First-principles data

Calculations on the Σ9 (111)/(-1-15)[1-10] asymmetric tilt grain boundary in fluorite NiSi2 with r2SCAN (remark: not checked against measurements; a lower structure may exist) yield a grain boundary energy of 0.74 J/m² and an excess volume per area of 0.54 Å.
With RPBE at r²SCAN's lattice, we obtain for the N–vacancy complex (N_O–V_In) in bixbyite In2O3 (Ia-3, #206) (charge +2, C1 symmetry, local vibrational mode: the 3rd highest of 3 found about its light atoms) (remark: its lab check passed, but had no case like this; the defect has a further local mode, which wasn't calculated) a harmonic wavenumber of 791 cm-1.
With r2SCAN, we obtain for an O atom (bonded to 2 In and 2 Zn; 3.34 Å from the defect) at an O vacancy (charge 0; the missing O was bonded to 2 In and 2 Zn; nearest metals Zn at 1.6 Å, In at 1.9 Å, In at 2.2 Å, Zn at 2.4 Å and In at 3.5 Å) in amorphous multicomponent oxide with In, Ga and Zn cations in a mole ratio of 2:1:1 (remark: such values missed their lab check; a learned potential made the glass) a quadrupole coupling C_Q of ¹⁷O of 1.49 MHz and a field-gradient asymmetry η of 0.85.
With transition-state theory on r²SCAN+rVV10, we obtain for the reaction C=C + HF → C(F)-CH of one molecule with one C=C bond in hydrogenated amorphous carbon with 36 atomic percent hydrogen (simulated as C96H54) (at one 1.34 Å bond picked as typical, with the attacked C bonded to 3 C, and the double bond's other C to 1 H and 2 C at angles of 118° and 118° to the bond) (remark: not checked against measurements; the glass is a bond-switching model; no tunnelling or back reaction) a log10 of the prefactor in s⁻¹ (including the zero-point term, 25 °C) of 14.3, a log10 of the rate constant in s⁻¹ (once the molecule is beside the bond, 400 °C) of 7.7, a log10 of the rate per bond in s⁻¹ (in equilibrium with the gas at 1 bar, 400 °C) of -7.6, a log10 of the prefactor in s⁻¹ (including the zero-point term, 400 °C) of 13.7, a log10 of the rate constant in s⁻¹ (once the molecule is beside the bond, 900 °C) of 10.1 and a log10 of the rate per bond in s⁻¹ (in equilibrium with the gas at 1 bar, 900 °C) of -1.9.
Calculations on the aqueous conversion of [Sc(SO4)(H2O)5]⁺ (pentagonal bipyramidal, singlet, ligand bound by 2 sulfuryl O) to [Sc(SO4)(H2O)7]⁺ (square antiprismatic, singlet, ligand bound by 1 sulfuryl O) (balanced by liquid water; ligand, in any protonation state: sulfate) with PBE0-D3(BJ)/SMD//B3LYP-D4 with no outer waters (remark: not checked against measurements) yield a standard Gibbs energy change at 25 °C of 32.1 kJ/mol.
With TASK on r²SCAN geometries, we obtain for Si3Ge in the P-4m2 structure with 1.04% substitution of Si by Al (3.8×10²⁰ cm⁻³) (ordered alloy, periodic array of neutral dopants, site beside 2 Si and 2 Ge, at the undoped r2SCAN lattice, site symmetry mm2, no spin-orbit coupling) (remark: not checked against measurements; another form is close in energy, and other methods may prefer it) an energy of the conduction valley at 0.33 of the way from Γ to Z relative to the band edge (undoped host) of 0.254 eV and a change on doping in the energy of the conduction valley at 0.33 of the way from Γ to Z relative to the band edge of 0.002 eV.
With r²SCAN+rVV10, we obtain for the reaction Ru(tmm)(CO)3 → Ru(tmm)(CO)2* + CO* (Ru(tmm)(CO)3 = tricarbonyl(trimethylenemethane)ruthenium) at a full inhibitor layer of benzotriazole (bound by benzotriazole → C6H4N3* + ½ H2; 4.7 per nm²), less one molecule per cell, on clean (111) facet of Cu (1.48 nm² cell) (remark: not checked against measurements; the inhibitors move aside, over an unknown barrier) a transition-state energy (relative to the separated reactants) of 1.24 eV, an activation barrier (from the adsorbed state) of 1.81 eV, a shift of the transition-state energy by the inhibitor (inhibited less uninhibited surface, each at its best site) of 1.99 eV and a reaction energy (from the separated reactants to the adsorbed products) of 1.22 eV.
Calculations on a surface Mo atom (bonded to H and 10 Mo; level with the adsorbate-free surface's top heavy atom; one of 2 alike) beside reacted PhSH (split into C6H5S (on Mo) and H (on Mo)) on uncovered (110) face of molybdenum (coverage 0.89 per nm²) with r²SCAN+rVV10 (remark: other products may be lower) yield a bond length Mo-H of 2.01 Å, a shortest bond length Mo-Mo of 2.65 Å and a longest bond length Mo-Mo of 3.15 Å.
With r²SCAN-D4/SMD//B3LYP-D4, we obtain for the aqueous cleavage of the Hf-O bond of Hf(OH)3-OTi(OH)3 (a cluster model of doped or mixed HfO2) by water (3 further explicit waters, in pure water, hydrolysis) (remark: this method missed its lab check; the metal has fewer neighbors than in many solids, so may react far more easily than its film; the metal may hold too few waters; ωB97M-V's barriers on metals are below measured ones; forms with a further bridge, which can be much lower, were left out) a Gibbs energy barrier at 25 °C (largest rise from the reactants or any minimum reached first) of 67.3 kJ/mol and a log10 of the Eyring rate per bond in s⁻¹ (25 °C, in pure water) of 1.0.
Calculations on interstitial H (H_i) diffusion in wurtzite ZnO (path: the lowest for long-range travel, charge +1) with PBEsol (remark: a rival form or path lies close; not checked against measurements) yield a migration volume (positive if pressure raises the barrier) of -5.0 Å³, a slope of the migration barrier with tensile biaxial strain in the (001) plane of -9 meV/%, a slope of the migration barrier with tensile strain under uniaxial stress along [100] (minimum over orientations) of -7 meV/% and a slope of the migration barrier with tensile strain under uniaxial stress along [100] (maximum over orientations) of 0 meV/%.
Calculations on an O atom (neighbours Ga at 1.81 Å (which has 4 O), In at 2.06 Å (6 O), In at 2.10 Å (5 O)) in amorphous-phase InGaZnO4 (defect-free, quenched sample 8, 1 eV broadening, energy scale calibrated to ZnO's measured peak) with r²SCAN with a full core hole (remark: not checked against measurements; a learned potential made the glass) yield a peak cross-section of the O K-edge absorption (1st of 3 peaks) of 0.80 Mb, a peak cross-section of the O K-edge absorption (2nd of 3 peaks) of 0.86 Mb and a peak cross-section of the O K-edge absorption (3rd of 3 peaks) of 0.77 Mb.
Calculations on thermal ALD of Ru on Ru(0001) using sequential CpRu(CO)2Me, O2 and H2 pulses (doses: 10 Pa for 2 s then 100 Pa for 10 s then 100 Pa for 10 s, with 5 s purges) with a mean-field microkinetic model on r²SCAN+rVV10//rev-vdW-DF2 (worse than guessing on published processes) (remark: this model missed its lab check; the model has no sink for the precursor's carbon, so any that stays limits growth; no growth of Ru, with solid RuO2 favoured; that may be false, as this functional puts deposition too far uphill) yield a net Ru growth per cycle (100 °C) of 0.00 atoms/nm².
With a collision-limit estimate on ωB97M-V//PBE0-D3(BJ), we obtain for the gas-phase reaction [TaI5]2 → 2 TaI5 (remark: not checked against measurements) a log10 of an upper bound on the high-pressure rate constant in s⁻¹ (200 °C) of 12.6.
With r²SCAN+rVV10//rev-vdW-DF2, we obtain for the surface reaction Ti(NH2)F2_ads → Ti(NH)F2_ads + H_ads on TiN(100), N/Ti termination (remark: this method puts whole depositions too far uphill) a reaction energy (each species adsorbed separately) of 0.46 eV.
Calculations on the H2O + GeH2(SiH3)2 reaction yielding H2 + GeH(OH)(SiH3)2 in water (undissociated molecules at 1 mol/L in pure water, no explicit solvent) with LC-ωPBE-D3(BJ)/SMD//B3LYP-D4 (remark: checked against only a few measurements) yield a Gibbs energy of reaction at 25 °C of 15.7 kJ/mol.
Calculations on the reaction O-H* + HfCl4 → O-HfCl3* + HCl (first ligand exchange) on α-quartz SiO2(0001) with 9.7 geminal silanols per nm² (1.44 nm² cell) with transition-state theory on rev-vdW-DF2//r²SCAN+rVV10 (remark: r2SCAN+rVV10 missed its lab check on barriers; a higher saddle may lie on the way; the products lie above the transition state) yield a log10 of the rate constant of crossing the barrier in s⁻¹ (from the adsorbed state, 300 °C) of 8.1 and a log10 of the rate constant of crossing the barrier in s⁻¹ (from the adsorbed state, 400 °C) of 8.8.
Calculations on the reaction Ir(acac)* + H* → Ir* + Hacac* on Al/Ir-terminated IrAl(110) (Hacac: acetylacetone (enol), acac: acetylacetonate) with rev-vdW-DF2 (remark: this method missed its lab check) yield an activation barrier from the separately adsorbed reactants of 1.69 eV.
Calculations on the reaction SiClI2* → SiClI* + I* on Si-terminated PtSi(011) (axes b < a < c) with harmonic transition-state theory on RPBE//rev-vdW-DF2 (remark: further bonds break past the saddle) yield a log10 of the backward rate constant in s⁻¹ (300 °C, per site at unit coverages) of 9.2.
Calculations on an N atom (bonded to 6 Ti at 2.10 to 2.18 Å; 3.6 Å into the electrode from the electrode's outer plane) in a stack of TiN(111)–monoclinic HfO2(001)–TiN(111) sandwich structure with PBEsol ΔSCF on r²SCAN geometries (remark: atoms' shifts narrowly missed their lab check; one small model of the interface) yield a core-level N 1s binding energy (from the Fermi level, calibrated to one measured line) of 397.33 eV, a core-level N 1s binding-energy shift (relative to the mean line inside the electrode) of 0.00 eV, an initial-state part of the N 1s shift (relative to the mean line inside the electrode) of 0.00 eV and a final-state (screening) part of the N 1s shift (relative to the mean line inside the electrode) of 0.00 eV.
With LAK on r²SCAN geometries, we obtain for an O atom (bonded to 2 In and 1 Ga; 2.82 Å from the defect) at an O vacancy (charge +2; the missing O was bonded to 3 In and 1 Zn; nearest metals In at 2.4 Å, In at 2.5 Å, In at 2.6 Å, Zn at 2.8 Å and In at 3.5 Å) in amorphous multicomponent oxide with In, Ga and Zn cations in a mole ratio of 3:1:2 (remark: such values missed their lab check; a learned potential made the glass) a quadrupole coupling C_Q of ¹⁷O of 4.96 MHz.
Calculations on the aqueous cleavage of the Si-O bond of Si(CH3)(OH)2-OH (a cluster model of a low-k organosilicate) by HF with H3O⁺ (3 further explicit waters, etchant at 1 mol/L, its parts already together, associative path) with LC-ωPBE-D3(BJ)/SMD//B3LYP-D4 (remark: this method missed its lab check; the change with temperature is unreliable) yield a log10 of the Eyring rate per bond in s⁻¹ (80 °C, 1 mol/L of preassociated etchant) of 1.0.
Calculations on Cr on the Al site (Cr_Al) in α-Al2O3 (net spin 3 μB at charge 0 and 4 μB at charge -1) with r2SCAN (remark: such values missed their lab check) yield a relaxation energy (charge 0, from the geometry of charge -1) of 1.54 eV, a Huang Rhys factor (charge 0, from the geometry of charge -1) of 22, an effective phonon energy (charge 0, along the 0/-1 configuration coordinate) of 63 meV, a relaxation energy (charge -1, from the geometry of charge 0) of 1.55 eV, a Huang Rhys factor (charge -1, from the geometry of charge 0) of 23 and an effective phonon energy (charge -1, along the 0/-1 configuration coordinate) of 58 meV.
Calculations on an O atom (neighbours Ga at 1.89 Å (which has 4 O), Zn at 1.99 Å (4 O), In at 2.07 Å (5 O), Zn at 2.29 Å (5 O)) in amorphous multicomponent oxide with In, Ga and Zn cations in a mole ratio of 1:1:2 (defect-free, quenched sample 1, 1 eV broadening, energy scale calibrated to ZnO's measured peak) with r²SCAN with a full core hole (remark: not checked against measurements; a learned potential made the glass) yield a peak cross-section of the O K-edge absorption (1st of 4 peaks) of 0.70 Mb, a peak cross-section of the O K-edge absorption (2nd of 4 peaks) of 0.89 Mb, a peak cross-section of the O K-edge absorption (3rd of 4 peaks) of 1.12 Mb and a peak cross-section of the O K-edge absorption (4th of 4 peaks) of 0.51 Mb.
Calculations on gaseous SiMe2(iPr) (name: isopropyldimethylsilicon) with B2GP-PLYP-D3(BJ)//ωB97X-D3(BJ) (remark: not checked against measurements) yield a vertical ionization energy of 7.07 eV, an adiabatic ionization energy of 6.06 eV, a vertical electron affinity of 0.23 eV and an anion vertical detachment energy of 1.42 eV.
Calculations on Li adatom on free-standing O-doped 1H-TaS2 monolayer (one upper-face S replaced by O) (where it lands from below) with rev-vdW-DF2 (remark: the same calculation in r2SCAN+rVV10 missed its lab check) yield a height above the sheet's mid-plane of -3.05 Å.
Calculations on an O vacancy (V_O) in hafnon (HfSiO4) (net spin 0 μB at charge +2 and 1 μB at charge +1) with r2SCAN (remark: one charge is never the lowest (negative U); one vibration describes it poorly; such barriers missed their lab check, and real ones can be far lower) yield a classical capture barrier from the configuration-coordinate curves (electron capture at charge +2) of 1.05 eV, a Marcus capture barrier (electron capture at charge +2) of 0.12 eV, a classical capture barrier from the configuration-coordinate curves (hole capture at charge +1) of 0.01 eV and a Marcus capture barrier (hole capture at charge +1) of 0.01 eV.
With r²SCAN on r²SCAN+rVV10 geometries, we obtain for a C atom (in C5MoO5; bonded to O and Mo; one of 5 alike) of reacted Mo(CO)6 (split into C5MoO5 (on Ni and Si) and CO (on Ni)) on pristine NiSi(010) in the Pnma setting with b as the smallest lattice parameter (coverage 0.89 per nm²) (remark: the thin slab distorts; the surface is metastable, as it has a lower form; other products may be lower) a Bader charge of C (ground state) of 0.85 e, a Bader charge of C (with the core hole, counting its charge) of 0.21 e, an adsorbate's gain of Bader electrons with the core hole (which overstates the charge transfer) of 0.89 and a range of the initial-state C 1s shifts over the like atoms (highest less lowest) of 0.08 eV.
With B2GP-PLYP-D3(BJ)//ωB97X-D3(BJ), we obtain for the fragmentation of an isolated GeF2(OH) molecule into GeF2⁻ and OH upon electron attachment (remark: not checked against measurements) a thermochemical threshold energy at 0 K of 1.21 eV.
With ωB97M-V/SMD//B3LYP-D4, we obtain for aqueous Si(NHSiH3)3-NH2 (before any attack on the bond shown by the dash) a Si-N Wiberg bond order (bond to the leaving group) of 0.82, an intrinsic atomic orbital charge on the central Si of 1.76 e, an intrinsic atomic orbital charge on the leaving N of -1.05 e, a HOMO energy of -9.426 eV and a LUMO energy (may be a diffuse state) of 0.859 eV.
With ωB97M-V//ωB97X-D3(BJ), we obtain for the gas-phase dissociation Mo(NtBu)2(OH)2⁻ → Mo(NtBu)2(OH) + OH⁻ (remark: not checked against measurements) a dissociation energy at 0 K of 3.45 eV.
With ωB97X-D3(BJ), we obtain for gas-phase HCl activation by Pt(PF3)3 through oxidative addition to yield PtHCl(PF3)3 (remark: the path may end in a higher isomer of the product) a reaction entropy at 298 K and 1 bar of -151.2 J/(mol K) and a zero-point contribution to the reaction enthalpy of 9.6 kJ/mol.
Calculations on Co1 Si2 (Fm-3m, #225) (fluorite-type structure, in tension along [100], other stresses relaxed) with r2SCAN (remark: run without spin, though a magnetic state lies lower at the highest stress; past the first instability in r2SCAN) yield a true tensile stress (at 45% tensile strain) of 40.5 GPa, a true tensile stress (at 47.5% tensile strain) of 41.3 GPa, a true tensile stress (at 50% tensile strain) of 42.0 GPa, a true tensile stress (at 52.5% tensile strain) of 42.4 GPa, a true tensile stress (at 55% tensile strain) of 42.6 GPa and a true tensile stress (at 57.5% tensile strain) of 42.7 GPa.